HSE06 + spin-orbit coupling predicts that Zn0.875Mg0.125S0.6875Te0.3125/AlAs on Ge(110) has a valence band offset ΔE_v (positive if lower in AlAs) of -0.234 eV, a calculated band gap E_g of Zn0.875Mg0.125S0.6875Te0.3125 of 2.060 eV and a calculated band gap E_g of AlAs of 1.967 eV. DFT (r2SCAN) predicts that AgPt on amorphous Al2O3 (remark: a learned potential made the glass; this method failed a lab check: effective work function on HfO₂) has a metal gate effective work function of 4.359 eV.